Calculated properties

According to r²SCAN with HSE06 band edges, an erbium atom occupying a strontium lattice site (Er_Sr) in Aurivillius-phase SrBi2Ta2O9 (space group #36) (remark: a further charge may be stable; this method missed its lab check) has an upper limit of the stable charge-state range of 1 e and a lowest stable charge state of 0.00 e.
At the DD-RSH-CAM level, a strontium atom occupying an aluminum lattice site (Sr_Al) in Ga7AlAs8 (space group #216) (an ordered alloy) (remark: a further charge may be stable; this method missed its lab check) shows an upper limit of the stable charge-state range of 0.00 e and a lowest stable charge state of -1 e.